DFT results

We ran HSE06+D3(BJ) on La2SeO5 (Aem2) and found that its theoretical band gap is 4.97 eV.

When MoTaAsP (Imm2) (-0.75% strain applied along the [100] axis) is calculated with GGA-PBEsol, the DOS within ~0.2 eV of E_F is 0.384 states/eV per atom, the avg. Fermi velocity v_F is 4.811 10⁵ m/s, the E_strain is 0.802 meV/atom and the uniaxial stress (tension positive) is -2.140 GPa.

We ran r2SCAN meta-GGA on Al5As3Se3 (Pmm2) (1.5 GPa) and found that its conduction-band effective mass is 0.33 m_0.

We ran HSE06+D3(BJ) on Pt5Se6Te4 (P-3m1) and found that its DOS within ~0.4 eV of E_F is 0.270 states/eV per atom.